Calculated properties

Formula; Space group; System; Functional; Result
zincblende BAs; -; uniaxial strain ε = +1% along [001]; PET-OMAD-S+D3(BJ) (machine-learned potential); "energy relative to the unstrained structure 0.920 meV atom⁻¹; applied uniaxial stress (σ > 0 for tension) 2.176 GPa"
trigonal CsPbTlCl6 (cesium lead thallium chloride); No. 149; biaxial ε∥ = +1%, (11-20) plane; r2SCAN+SOC; "energy relative to the unstrained structure 0.190 meV atom⁻¹; ⟨σ∥⟩ (tension positive) 0.083 GPa"
zincblende ZnO; -; biaxial ε∥ = +1.6%, (110) plane; PBEsol; "energy relative to the unstrained structure 3.345 meV atom⁻¹; ⟨σ∥⟩ (tension positive) 3.486 GPa"
r-BN; No. 160; biaxial ε∥ = +1%, (0001) plane; r2SCAN+rVV10; "energy relative to the unstrained structure 5.851 meV atom⁻¹; ⟨σ∥⟩ (tension positive) 10.87 GPa"
zincblende BeS; -; uniaxial strain ε = +2% along [110]; LDA; "energy relative to the unstrained structure 2.775 meV atom⁻¹; applied uniaxial stress (σ > 0 for tension) 3.333 GPa"
tetragonal Ge1 S2; No. 122; +2.4% strain along [110], no Poisson relaxation; MACE-MPA-0 (machine-learned potential); "energy relative to the unstrained structure 1.403 meV atom⁻¹; applied uniaxial stress (σ > 0 for tension) 0.731 GPa"
chalcostibite CuSbS2; Pnma; -1.6% biaxial strain in the (001) plane; PBEsol; "energy relative to the unstrained structure 3.549 meV atom⁻¹; ⟨σ∥⟩ (tension positive) -1.815 GPa"
tetragonal ordered Mg0.25Cd0.25Zn0.5S; No. 121; uniaxial strain ε = -0.75% along [110]; PET-OMAD-S+D3(BJ) (machine-learned potential); "energy relative to the unstrained structure 0.266 meV atom⁻¹; applied uniaxial stress (σ > 0 for tension) -0.537 GPa"
trigonal Hf2TiS6 (hafnium titanium sulfide); No. 164; +2% (0001) biaxial strain, out-of-plane dimension fixed; MACE-MPA-0+D3(BJ) (machine-learned potential); "energy relative to the unstrained structure 8.966 meV atom⁻¹; ⟨σ∥⟩ (tension positive) 3.305 GPa"
Ti4Ta4CrMo; P-1; -3.6% biaxial strain in the (001) plane; PET-MAD-S 1.6 (machine-learned potential); "energy relative to the unstrained structure 30.22 meV atom⁻¹; ⟨σ∥⟩ (tension positive) -8.364 GPa"
tetragonal Ca-La-Zn compound CaLa2Zn; No. 123; +1.6% (100) biaxial strain, out-of-plane dimension fixed; PET-OMat-S (machine-learned potential); "energy relative to the unstrained structure 3.063 meV atom⁻¹; ⟨σ∥⟩ (tension positive) 0.884 GPa"
6H-SiC; P63mc; -0.5% biaxial strain in the (10-10) plane; PBEsol+D3(BJ); "energy relative to the unstrained structure 0.943 meV atom⁻¹; ⟨σ∥⟩ (tension positive) -2.852 GPa"
hexagonal ordered GaSe0.75S0.25; No. 186; biaxial ε∥ = -2.4%, (0001) plane; rVV10; "energy relative to the unstrained structure 10.18 meV atom⁻¹; ⟨σ∥⟩ (tension positive) -2.853 GPa"
rhombohedral KNa2Au3P2 (potassium sodium gold phosphide); No. 166; sheared by +4.5% between the [1-100] and [0001] axes; rev-vdW-DF2; "energy relative to the unstrained structure 1.929 meV atom⁻¹; τ 0.761 GPa"
rhombohedral ordered Bi2Se0.5Te2.5; No. 166; uniaxial strain ε = -0.8% along [1-100]; r2SCAN+rVV10; "energy relative to the unstrained structure 0.372 meV atom⁻¹; applied uniaxial stress (σ > 0 for tension) -0.431 GPa"
monoclinic ordered Sc0.25Ga0.25Al0.5N; No. 6; -1.5% (100) biaxial strain, out-of-plane dimension fixed; PET-OMat-S (machine-learned potential); "energy relative to the unstrained structure 7.159 meV atom⁻¹; ⟨σ∥⟩ (tension positive) -6.662 GPa"
orthorhombic ordered Al0.5Ga0.5Sb0.25As0.75; No. 25; +1.5% (001) biaxial strain, out-of-plane dimension fixed; GFN1-xTB (tight binding); "energy relative to the unstrained structure 4.366 meV atom⁻¹; ⟨σ∥⟩ (tension positive) 1.872 GPa"
FrKI2; R-3m; +3% biaxial strain in the (0001) plane; r2SCAN; "energy relative to the unstrained structure 3.285 meV atom⁻¹; ⟨σ∥⟩ (tension positive) 0.325 GPa"
Mg2PN3; Cmc21; +1% uniaxial strain along [001], other dimensions held; MACE-MPA-0 (machine-learned potential); "energy relative to the unstrained structure 0.736 meV atom⁻¹; applied uniaxial stress (σ > 0 for tension) 2.150 GPa"
NbP2; C2/m; +3.6% uniaxial strain along [010], other dimensions held; PBEsol; "energy relative to the unstrained structure 16.52 meV atom⁻¹; applied uniaxial stress (σ > 0 for tension) 9.024 GPa"
monoclinic Mo2 S1 Se2 Te3 W1; No. 8; biaxial ε∥ = -1.5%, (001) plane; rVV10; "energy relative to the unstrained structure 5.606 meV atom⁻¹; ⟨σ∥⟩ (tension positive) -2.552 GPa"
tetragonal ordered In0.5Ga0.5BN2; No. 121; +1.6% (110) biaxial strain, out-of-plane dimension fixed; PET-OMat-S (machine-learned potential); "energy relative to the unstrained structure 8.111 meV atom⁻¹; ⟨σ∥⟩ (tension positive) 8.403 GPa"
tetragonal Ag1 At4 In1; No. 82; biaxial ε∥ = -1.6%, (001) plane; r2SCAN; "energy relative to the unstrained structure 0.543 meV atom⁻¹; ⟨σ∥⟩ (tension positive) -0.125 GPa"
tetragonal Sc2AlN3 (scandium aluminum nitride); No. 139; biaxial ε∥ = +1%, (001) plane; r2SCAN; "energy relative to the unstrained structure 2.494 meV atom⁻¹; ⟨σ∥⟩ (tension positive) 3.985 GPa"